Simulation summary

| compound | symmetry | case | method | CO adsorption energy (HSE06+D4) [eV] |
|---|---|---|---|---|
| Ti3Ta2C4 | C2/m | (31-2) surface | the study of adsorption in HSE06+D4 (starting from r2SCAN's structures) | -2.90 |
| chalcopyrite SnCdP2(001) surface | - | - | the study of adsorption in HSE06+D4 (starting from r2SCAN's structures) | -0.32 |
| tetragonal ordered NaIn0.5Al0.5Te2(100) surface | I-4, No. 82 | - | the study of adsorption in HSE06+D4 (starting from r2SCAN's structures) | -0.35 |
| tetragonal In2SiTe(110) surface | I-42d, No. 122 | - | the study of adsorption in HSE06+D4 (starting from r2SCAN's structures) | -0.69 |
| InGa2N3 | Cmc21 | (110) surface, slab: large | the study of adsorption in HSE06+D4 (starting from r2SCAN's structures) | -1.09 |
| hexagonal perovskite Ta4Ba5O15(0001) surface | - | - | the study of adsorption in HSE06+D4 (starting from r2SCAN's structures) | -0.35 |
| InPS4 | I-4 | (100) surface | the study of adsorption in HSE06+D4 (starting from r2SCAN+rVV10's structures) | -0.41 |
| tetragonal ZnAg2GeTe4(110) surface | I-4, No. 82 | - | the study of adsorption in HSE06+D4 (starting from r2SCAN's structures) | -0.48 |
| rhombohedral NiCN2(01-12) surface | R-3m, No. 166 | - | the study of adsorption in HSE06+D4 (starting from r2SCAN+rVV10's structures) | -0.46 |
| monoclinic Sn3S4(001) surface | C2/m, No. 12 | - | the study of adsorption in HSE06+D4 (starting from r2SCAN+rVV10's structures) | -0.21 |
| orthorhombic IrNi2Nb(001) surface | Cmcm, No. 63 | - | the study of adsorption in HSE06+D4 (starting from r2SCAN's structures) | -2.33 |
| tetragonal Al2CuLiTe4(100) surface | I-4, No. 82 | - | the study of adsorption in HSE06+D4 (starting from r2SCAN's structures) | -0.69 |
| trigonal Nb6RbSe8(10-10) surface | P-3, No. 147 | - | the study of adsorption in HSE06+D4 (starting from r2SCAN+rVV10's structures) | -2.62 |
| orthorhombic VZn2N3(100) surface | Cmc2_1, No. 36 | - | the study of adsorption in HSE06+D4 (starting from r2SCAN+rVV10's structures) | -0.53 |
| chalcopyrite ZnSiAs2(110) surface | I-42d, No. 122 | - | the study of adsorption in HSE06+D4 (starting from r2SCAN's structures) | -0.49 |
| tetragonal SnBeP2(110) surface | I-42d, No. 122 | - | the study of adsorption in HSE06+D4 (starting from r2SCAN's structures) | -0.78 |